Calculated properties

HfZrNbS6 in P312, isolated sheet, number of layers: 2 | vdW-DF3-opt2 | density of states within about 0.2 eV of the Fermi energy 0.503 states/eV per atom
Sr2Bi3 in Immm | MS0 | density of states within about 0.2 eV of the Fermi energy 0.467 states/eV per atom
CoCuAl5 in R3m, (11-20) surface plane, 5.6-Å-thick slab | optPBE-vdW | density of states within about 0.2 eV of the Fermi energy 0.572 states/eV per atom | degree of spin polarisation around EF -13.85 % | highest spin moment of any atom 1.273 Bohr magnetons
YGa3 in R-3m, (0001) surface plane, 9.2-Å-thick slab | DFT-PBEsol | density of states within about 0.2 eV of the Fermi energy 0.673 states/eV per atom